DFT results

Q: What does revPBE give for Zn2HfPbO6 [R3] (remark: doubtful: it includes the strain energy of another functional's geometry)?
A: The formation energy is -1.66 eV per atom.

Task: estimate the SevenNet-0+D3(BJ) (machine-learned potential) result for NaNbS3 [R3c].
Answer: formation energy -0.98 eV per atom

Measurements on RbCl (Fm-3m) find an electron mass of 1 m_e (polaron mass, low magnetic field, approximate, cyclotron resonance).
Q: What does PBEsol+SOC give for RbCl [Pm-3m, No. 221]?
A: The mean electron effective mass is 0.36 electron masses.

Measurements on Mg3P2 (Ia-3) find a band gap of 1.6 eV (approximate value).
Q: What does PW91 give for Mg3P2 [P-3m1, No. 164]?
A: The computed band gap is 1.25 eV.